First-principles data

SevenNet-0 (machine-learned potential) run on monoclinic ordered Si2Se2.5S0.5 (C2/m) finished: formation energy = -0.2 eV/atom
PET-OMAD-S (machine-learned potential) run on Cs6TeSO8F2 (F-43m), -3% biaxial strain in the (111) plane finished: atomic volume = 24 Å^3/atom
r2SCAN run on SbP (C2/m) finished: atomic volume = 28 Å^3/atom
PBEsol run on orthorhombic SrPtH4 (Immm) finished: formation energy = -0.6 eV/atom
PBEsol+DMFT run on Co2Ni2GeSi (P4/mmm) finished: theoretical electronic band gap = 0.0 eV
PBEsol run on tetragonal Gd2CuO4 (gadolinium copper oxide) (I4/mmm), uniaxially strained by -2.4% along [100] finished: DOS within ~0.2 eV of EF = 0.111 states/eV per atom, spin polarisation near the Fermi level = 11.46 %, highest spin moment of any atom = 6.772 μB, strain energy per atom = 4.766 meV/atom, uniaxial stress σ (positive in tension) = -5.004 GPa
SCAN run on tetragonal MgTiRh4Zn2 (P4/mmm) finished: DOS within ~0.2 eV of EF = 0.350 states/eV per atom
PBEsol run on NaNbWO6 (P-421m) finished: theoretical electronic band gap = 2.4 eV
BEEF-vdW run on rhombohedral W3Ti2Si2C7 (R3m) (remark: doubtful: the average over energy may be far from the value at the Fermi level itself, and can even change the other way) finished: DOS within ~0.4 eV of EF = 0.409 states/eV per atom
PBEsol run on TiAlV2Pd12 (I4/mmm) finished: atomic volume = 14 Å^3/atom
HSE06 run on Cu4ZnAl (C2/m) finished: DOS within ~0.2 eV of EF = 0.217 states/eV per atom
DSH run on orthorhombic KHS (potassium sulfhydrate) (Pmm2) finished: theoretical electronic band gap = 5.4 eV